DFT results

Formula & Case & Method & Remark & Log10 of the rate constant of crossing the barrier in s⁻¹ (from the adsorbed state, 300 °C) & Log10 of the rate constant of crossing the barrier in s⁻¹ (from the adsorbed state, 400 °C) \\
\hline
OH-terminated α-cristobalite SiO2(101) with 4.9 OH nm⁻² as single silanols & reaction O-As(NMe2)2* + H2O → O-As(NMe2)(OH)* + HNMe2 (co-reactant's ligand exchange; following O-H* + As(NMe2)3 → O-As(NMe2)2* + HNMe2; the grafted As is bonded to one O of the surface), 1.63 nm² cell & transition-state theory on HSE06-D3(BJ)//r²SCAN+rVV10 & r2SCAN+rVV10 missed its lab check on barriers & 1.8 & 3.4 \\